DFT results

| Formula | Symmetry | Case | Method | Ionization potential [eV] |
|---|---|---|---|---|
| BiKSe$_2$ | No. 160 | (11$\bar{2}$0)-oriented surface, 4.2 Å film | HLE16 | 5.68 |